Computed values

| Crystal | Symmetry | Case | Theory | Remark | Smallest-magnitude principal value of the ¹⁰³Rh hyperfine tensor [MHz] | Middle-magnitude eigenvalue of the ¹⁰³Rh hyperfine tensor A [MHz] | Largest-magnitude principal value of the ¹⁰³Rh hyperfine tensor [MHz] | Core-polarization contribution to the ¹⁰³Rh Fermi-contact hyperfine term [MHz] |
|---|---|---|---|---|---|---|---|---|
| α-Al2O3 | R-3c | Rh on Al's site, charge -2, spin 1, about C3 symmetry, nucleus: Rh with 6 O at 2.13 to 2.27 Å, part of the defect and with the most spin | HSE06 | transition-metal guests' couplings missed their lab check; the orbital term is left out, and may be large | 66.5 | 66.5 | 71.0 | 16.0 |